Calculated properties

## B substituting for Si at the Σ9 (221)[1-10] symmetric tilt grain boundary in diamond-cubic Si, substituting on the most open Si site, charge -1, one solute atom per 1.33 nm²
DFT (r2SCAN) results
remark: not checked against measurements; no finite-size charge correction
segregation energy ΔE_seg from a bulk Si substitutional site (negative if bound): 0.05 eV